Within r²SCAN+rVV10, cubic RuCoAl₂ (Fm-3m) is found to have a density of states within about 0.4 eV of the Fermi level of 0.503 states/eV per atom.
Within PET-OMat-S (machine-learned potential), a (110)-oriented tetragonal Ti₂CN surface (P4/mmm) (slab thickness = 4.2 Å) is found to have a surface energy of 1.48 J/m2.
Within PBE, tetragonal Na₂TaNbO₆ (P4/m) is found to have a volume of 12.1 Å³/atom.
Within r²SCAN+D3(BJ), monoclinic Bi₂InSbS₆ (Cm) is found to have a mean electron effective mass of 0.29 m_e.
A neutral nickel antisite on the aluminum site in rhombohedral nickel monoaluminide (R-3m) (32-atom supercell under +1.6% (0001) biaxial strain ({111} of the parent cubic lattice)) was studied in r2SCAN, where its density of states within about 0.4 eV of the Fermi level equals 0.515 states/eV per atom.
As measured, ZnS (R3m) has a = 3.82, c = 46.8 Å (15R, hexagonal axes). 15R-zinc monosulfide was studied in r2SCAN, where its lattice constant a equals 3.809 Å and its lattice constant c equals 46.73 Å.
Within PBE0@PBE, a (0001)-oriented film of silicon(IV) oxide (thickness ≈ 9 Å, Se substituted for the outermost O) is found to have an ionization energy of 7.57 eV.
A two-dimensional crystal of tetragonal PbSnO₂ (P4mm) (N = 2 layers) was studied in HSE06@PBE (remark: doubtful), where its electron affinity equals 1.60 eV.
A neutral vanadium antisite on the sodium site (site 1 of 2) in tetragonal trisodium orthovanadate (I-42m) (32-atom supercell at +2.4% (001) epitaxial strain) was studied in PBEsol, where its net spin moment of the cell equals 4 μB and its largest spin moment on one atom equals 1.631 μB.
monoclinic KTlAg₆Se₄ (Cm) was studied in r2SCAN, where its formation energy equals -0.37 eV/atom.
Within WC, monoclinic Mg₂CdZnO₄ (Pm) is found to have a hole mass (harmonic mean over directions) of 1.018 m_e.
trigonal Ge₇C (P3m1) was studied in LDA, where its density of states within about 0.4 eV of the Fermi level equals 0.140 states/eV per atom.